First-principles data

PBEsol run on BeCo (Pm-3m), Al substituting for Be, 1 in 16 finished: density of states within about 0.4 eV of the Fermi level = 0.937 states/eV per atom, spin polarisation near the Fermi level = -36.47 %, largest spin moment on one atom = 0.481 μB
r2SCAN+SOC run on tetragonal HfZrCN (P4/mmm, No. 123), neutral vacancy on the nitrogen sublattice (VN), 32-atom cell finished: density of states within about 0.4 eV of the Fermi level = 0.232 states/eV per atom
PBE run on tetragonal intermetallic FePtNi6 (P4/mmm, No. 123), neutral vacancy on the nickel sublattice (VNi) (next to 8 Ni and 4 Pt), 32-atom cell finished: density of states within about 0.4 eV of the Fermi level = 1.163 states/eV per atom, spin polarisation near the Fermi level = -51.62 %, net spin moment of the cell = 27.54 μB, largest spin moment on one atom = 2.817 μB
PBE run on Ge3C (P2/m), neutral C vacancy, 32-atom cell finished: density of states within about 0.4 eV of the Fermi level = 0.247 states/eV per atom